First-principles data

crystal, space group, method, ⟨dNN⟩ for Cu [Å]
La2Cu3Pd3Al, P1, r²SCAN, 2.508